Computed values

When TiRuNi$_2$ (#123) is calculated with HSE06, the C$_{13}$ is 180.1 GPa, the C$_{33}$ is 320.6 GPa, the C$_{44}$ is 152.9 GPa, the isotropic Poisson ratio (VRH) is 0.309, the longitudinal wave speed c$_L$ in a polycrystal is 6.362 km s⁻¹ and the transverse acoustic velocity v$_T$ in polycrystalline form is 3.341 km s⁻¹.